First-principles data

We ran r2SCAN shifted to the HSE06 gap on K5O2Cl [I4/mcm] and found that its theoretical absorption onset energy minus bandgap is 0.03 eV, its direct absorption onset at α = 10 μm⁻¹ is 3.39 eV, its absorption coefficient at 589 nm from direct transitions is 0.00 per μm and its η_max of an ideal 0.5 μm thick solar cell (direct transitions only) is 15.3 %.